* SnGe<sub>3</sub>O<sub>4</sub> (space group #6): rev-vdW-DF2 mean distance from the O site to its 3 nearest neighbours 2.014 Å
* Sn<sub>3</sub>GeO<sub>8</sub> (space group #10): PBE+D3(BJ) mean distance from the O site to its 3 nearest neighbours 2.076 Å